Computed values

transition-state theory on r²SCAN+rVV10 (no better than guessing on published processes) gives the initial uptake of HfCl4 after the inhibitor pyridine (100 Pa; a full layer wherever it stays) on bare Cu(111) versus hydroxylated monoclinic ZrO2(-111), with 4.5 bridging OH per nm² (precursor at 10 Pa) (remark: this method missed its lab check on sticking probabilities; first steps on ideal surfaces, not a film's selectivity; the limits are for a further step that takes 1 s or no time; this approach missed its lab check on selectivity; uptake on Cu(111) is rough; uptake on ZrO2 may be too high) a lower limit of log10 of the uptake rate on Cu(111) over that on ZrO2 (150 °C) of -20.7, a lower limit of log10 of the uptake rate on Cu(111) over that on ZrO2 (250 °C) of -19.8, a lower limit of log10 of the uptake rate on Cu(111) over that on ZrO2 (350 °C) of -7.2, a upper limit of log10 of the uptake rate on Cu(111) over that on ZrO2 (150 °C) of -10.7, a upper limit of log10 of the uptake rate on Cu(111) over that on ZrO2 (250 °C) of -9.4 and a upper limit of log10 of the uptake rate on Cu(111) over that on ZrO2 (350 °C) of 0.0.